Simulation summary

Calculations on TiIr in P4/mmm with PBE yield a heat of formation of -0.85 eV per atom.
Calculations on U2RuSi3 in P6/mmm with r2SCAN yield a heat of formation of -0.60 eV per atom.
Calculations on HgIBr in Pnma with rev-vdW-DF2 yield a heat of formation of -0.33 eV per atom.
Calculations on KCoCl3 in Pm-3m with r2SCAN+rVV10 yield a heat of formation of -1.51 eV per atom.
With r2SCAN+rVV10, we obtain for Rb2AgBSe4 in P-1 a heat of formation of -0.67 eV per atom.
Calculations on TiWBe4B4 in Cmmm with r2SCAN yield a heat of formation of -0.38 eV per atom.
Calculations on LiHfIrSn in F-43m with r2SCAN yield a heat of formation of -0.81 eV per atom.
With r2SCAN, we obtain for Ba3SnRe2O9 in P4/mmm a heat of formation of -2.35 eV per atom.
With r2SCAN, we obtain for NaLi2FeAs2 in I-42d a heat of formation of -0.51 eV per atom.
Calculations on Ca12Pt2Cd3 in I4/mmm with r2SCAN yield a heat of formation of -0.41 eV per atom.
Calculations on Sr3Sn5 in P-62m with r2SCAN yield a heat of formation of -0.61 eV per atom.
Calculations on alpha-Sr2CrO4 in I4/mmm with r2SCAN+U+rVV10 yield a heat of formation of -2.81 eV per atom.
With r2SCAN+rVV10, we obtain for NaLiTeO4 in P2/m a heat of formation of -1.61 eV per atom.
Calculations on PbGeTeSe in R3m with PBE yield a heat of formation of -0.30 eV per atom.
Calculations on LiSnCl3 in R3c with rev-vdW-DF2 yield a heat of formation of -1.50 eV per atom.
With r2SCAN, we obtain for Li2NdCd in Fm-3m a heat of formation of -0.12 eV per atom.